[rev-vdW-DF2] Al(CH3)2 adsorbed on Al/Sc-terminated Al3Sc(111) precovered with 8.6 Br per nm², 1.16 nm² cell (remark: the layer rearranges into a higher form than its reference, and a lower one may exist; an adsorbed state may be short-lived): adsorbate Al–C bond length = 1.96 Å, adsorbate C–H bond length = 1.10 Å
[rev-vdW-DF2] Al(N(CH3)2)(Me-amd) adsorbed on Al/Cu-terminated η2-CuAl(001) (axes b < c < a), Me-amd: N,N'-dimethylacetamidinate: adsorbate Al–C bond length = 2.54 Å, C-C bond length of the adsorbed species = 1.52 Å
[rev-vdW-DF2] Al(CH3)3 adsorbed on Al-terminated γ-TiAl(110) precovered with 3.7 CH3CH(CH3)O per nm², periodic surface cell of 1.37 square nanometres (remark: an adsorbed state may be short-lived; it may split as it lands; the search may have missed a lower arrangement of the layer): adsorbate Al–C bond length = 1.97 Å